Calculations on a (001) slab of RbBH4 (ca. 10 Å thick, in the ordered crystal's own setting, outermost H sites occupied by F) with PBE yield a distance between the outermost atomic planes of 8.560 Å and a distance from a substituted site to the nearest host atom in the film of 1.440 Å.
Calculations on molybdomenite (PbSeO3) with rVV10 yield an average spacing between neighboring layers of 4.201 Å.
Calculations on V_O[0] (next to 3 Sn) in Sn3SiO8 (space group Cmmm) (calculated in a cell of 24 atoms) with HSE06+D3(BJ) yield a computed largest gap near E_F of 2.232 eV and a computed HOMO-LUMO gap of 2.232 eV.
With Stillinger-Weber (force field), we obtain for Zn6SeS2Te3 (space group P31m) a Hill shear modulus of 35.22 GPa, an aggregate Young's modulus Y (VRH) of 93.37 GPa, a highest Gamma-point phonon wavenumber of the calculated cell of 412.4 cm-1 and a formation energy referenced to the P3m1 phases of Zn2SeTe and Zn2STe of -1.346 meV per atom.
With PET-OMat-S+D3(BJ) (machine-learned potential), we obtain for As2Sb2Se2STe3 (space group P-1) an atomic volume of 26.5 Å3/atom.
Calculations on a MgZnSSe(11-20) slab (space group R3m) (4.0 Å thick layer) with MACE-MPA-0 (machine-learned potential) yield a surface energy γ of 0.31 J/m2.
Calculations on a hexagonal Na3Sb(10-10) slab (9.3 Å thick layer) with WC yield a computed band gap of 0.00 eV. As measured, Na3Sb (hexagonal, Na3As type, P63/mmc) has a band gap of 1.1 eV (n-type).
Calculations on MgInAlO4 (space group R3m) with PBEsol yield a Debye temperature from elastic constants of 554.1 K.